1. HF adsorbate on the clean (100) surface of copper, molecular adsorption, coverage 0.99 nm⁻²: vdW-DF2 (remark: the same calculation in r2SCAN+rVV10 missed its lab check) E_slab+ads − E_slab − E_ads,free -0.16 eV
2. AlMe3 on Br-terminated Si(100)-(2×1) with one Br per dimer atom, molecular adsorption, coverage 0.85 nm⁻²: RPA+rSE@PBEsol//r2SCAN+rVV10 (remark: not checked against measurements; counts from the monomer, though the vapour can be largely dimers; at best metastable, as a reacted form is lower in r2SCAN+rVV10) E_slab+ads − E_slab − E_ads,free -0.42 eV
3. MoF6 on Mo(110) with 5.3 preadsorbed NH per nm², A = 1.12 nm²: RPBE//rev-vdW-DF2 (remark: the same calculation in rev-vdW-DF2 missed its lab check on clean surfaces; the layer rearranges into a higher form than its reference, and a lower one may exist) chemisorption or physisorption energy (negative if bound) -1.60 eV, shift in adsorption energy vs. the clean surface (positive if weaker) -0.14 eV
4. NF3 on NH-terminated TiN(111), with 1 ML NH in the next-layer N sites, molecular adsorption, coverage 1.08 nm⁻²: r2SCAN+rVV10 (remark: not checked against measurements; an idealized termination; at best metastable, as a reacted form is lower in r2SCAN+rVV10) E_slab+ads − E_slab − E_ads,free -0.20 eV
5. β-Si3N4(0001) surface bearing 6.0 OH and 6.0 NH per nm², with adsorbed NH3, molecular adsorption, coverage 0.67 nm⁻²: RPA+rSE@PBEsol//r2SCAN+rVV10 (remark: not checked against measurements; the surface is metastable, as it has a lower form) E_slab+ads − E_slab − E_ads,free -0.61 eV
6. benzotriazole adsorbed on amorphous SiO2 with 2.1 OSiMe3 and 2.1 OH per nm², molecular adsorption, coverage 0.69 nm⁻²: HSE06-D3//r2SCAN+rVV10 (remark: not checked against measurements; distant slab atoms move, so it may depend on the cell's size; one small patch, and a learned potential made the glass; the surface is metastable, as it has a lower form) E_slab+ads − E_slab − E_ads,free -0.92 eV
7. AlH2Br/W(110): optB88-vdW//rev-vdW-DF2 (remark: the same calculation in rev-vdW-DF2 missed its lab check; some starts fell apart, so it may be short-lived) chemisorption or physisorption energy (negative if bound) -3.29 eV, E_f [reference phases: Al(s), HBr(g), H2(g)] -3.67 eV
8. Co(iPr-amd)2 adsorbed on Si-terminated CoSi2(111) precovered with 16.1 Si per nm², 1.49 nm² cell, iPr-amd: N,N'-diisopropylacetamidinate: RPBE//rev-vdW-DF2 (remark: the same calculation in rev-vdW-DF2 missed its lab check on clean surfaces; may be bound too weakly, as this method favours another spin) chemisorption or physisorption energy (negative if bound) 1.29 eV
9. adsorbed Zn(C2H5)(acac) on the ruthenium (0001) surface, acac: acetylacetonate: rev-vdW-DF2 (remark: this method missed its lab check) chemisorption or physisorption energy (negative if bound) -2.59 eV, formation energy relative to Zn(s), CH4(g), H2O(g) and H2(g) 4.38 eV
10. HCl adsorbed on the hydroxylated (-111) surface of monoclinic ZrO2 carrying 2.3 terminal OH, 2.3 bridging OH and 2.3 H2O per nm², molecular adsorption, coverage 0.75 nm⁻²: ωB97M-V//r2SCAN+rVV10 (remark: not checked against measurements; at best metastable, as a reacted form is lower in r2SCAN+rVV10) E_slab+ads − E_slab − E_ads,free -0.33 eV
11. SiMe4 adsorbed on bare NiSi(010), in the setting Pnma, whose b is the shortest axis, molecular adsorption, coverage 0.89 nm⁻²: r2SCAN+rVV10 (remark: not checked against measurements; the thin slab distorts; the surface is metastable, as it has a lower form) E_slab+ads − E_slab − E_ads,free -0.52 eV
12. N2H4 adsorbed on fluorinated monoclinic HfO2(-111), with 18.3 F per nm², coverage 0.76 per nm², intact: ωB97M-V//r2SCAN+rVV10 (remark: not checked against measurements; the surface is metastable, as it has a lower form; a bond of the surface opens) E_slab+ads − E_slab − E_ads,free -1.66 eV
13. HfCp(NMe2)3 adsorbed on hydroxylated anatase TiO2(001), with 4.7 terminal OH per nm², coverage 0.78 per nm², intact: r2SCAN+rVV10 (remark: not checked against measurements; the real surface's reconstruction is left out; at best metastable, as a reacted form is lower in r2SCAN+rVV10) E_slab+ads − E_slab − E_ads,free -1.00 eV
14. N2 adsorbed on OH-terminated amorphous InGaZnO4 (6.9 OH nm⁻²), molecular adsorption, coverage 0.86 nm⁻²: ωB97M-V//r2SCAN+rVV10 (remark: not checked against measurements; one small patch, and a learned potential made the glass; the surface is metastable, as it has a lower form) E_slab+ads − E_slab − E_ads,free -0.21 eV
15. BuSH adsorbed on amorphous Si2N2O with 1.7 NH2, 3.4 OH and 3.4 NH per nm², molecular adsorption, coverage 0.85 nm⁻²: rev-vdW-DF2//r2SCAN+rVV10 (remark: not checked against measurements; one small patch, and a learned potential made the glass; the surface is metastable, as it has a lower form) E_slab+ads − E_slab − E_ads,free -0.65 eV
16. HF adsorbed on chlorinated α-Al2O3(0001), with 5.1 terminal Cl and 5.1 bridging OH per nm², molecular adsorption, coverage 0.73 nm⁻²: ωB97M-V//r2SCAN+rVV10 (remark: not checked against measurements) E_slab+ads − E_slab − E_ads,free -0.45 eV